Simulation summary

orthorhombic TiTaO$_{4}$I (Pmm2, No. 25) by HSE -> calculated lowest direct bandgap 1.15 eV